Computed values

With r2SCAN, we obtain for the (11-23) surface of BaMg3Sb3 [P63/mmc] (remark: perhaps lowered by a distortion) a surface energy σ of 0.34 J/m².
Calculations on the (01-15) surface of rhombohedral CsRb3Lu4O8 [R-3m] with r2SCAN yield a surface energy σ of 0.68 J/m².
With r2SCAN, we obtain for CrTi4N5 [I4/mmm] a maximum on-site magnetic moment of 2.29 μB, a μ_0M_s of 0.29 T, an absolute DOS spin polarization at EF of 17 % and a ferromagnetic stabilization energy relative to the lowest competing magnetic order of 6 meV per magnetic atom.
With r2SCAN+rVV10, we obtain for triclinic PbZn4SnO4 [P1] a net magnetic moment μ of 0.00 μB per atom.